{"formula": "single oxygen vacancy with an added NH unit near the amorphous Al2O3/amorphous InGaZnO4 heterointerface", "case": "6.4 Å into the amorphous InGaZnO4 from interface 1", "xc": "HISS", "remark": "one site in one model; a metastable level in HSE06; the passivant doesn't stay bonded at the defect; includes a wider rearrangement of the stack; an unsure charge correction; its depth differs with its charge; the same calculation in HSE06 missed its lab check", "transition level above valence band of amorphous InGaZnO4 (+5/+4) [eV]": 1.49}
{"formula": "substitutional C on the O site plus added H near the a-SiO2/a-InGaZnO4 heterointerface (interface model 2)", "case": "6.6 Å into the amorphous InGaZnO4 from interface 1", "xc": "r²SCAN", "remark": "one site in one model; one charge is only metastable; the glass itself may hold the carrier; the passivant doesn't stay bonded at the defect; includes a wider rearrangement of the stack; the same calculation in HSE06 missed its lab check", "transition level above valence band of amorphous InGaZnO4 (+1/0) [eV]": 1.66}
{"formula": "near-interface Fe_Ga plus H in an a-HfO2/a-InGaZnO4 stack", "case": "2.9 Å into the amorphous InGaZnO4 from interface 1", "xc": "HSE06", "remark": "one site in one model; the glass itself may hold the carrier; not checked against measurements", "transition level above valence band of amorphous InGaZnO4 (+2/+1) [eV]": 0.75}